Simulation summary

* Mo2O3 in R-3c: r²SCAN shear modulus μ 169 GPa, Young's modulus E 426 GPa